{"compound": "potassium lanthanum titanium oxide KLaTi₂O₆", "space_group": "#123", "system": "-2.4% (001) biaxial strain", "method": "PBE", "strain energy [meV atom⁻¹]": 14.69, "direction-averaged in-plane stress σip (positive for tension) [GPa]": -8.042}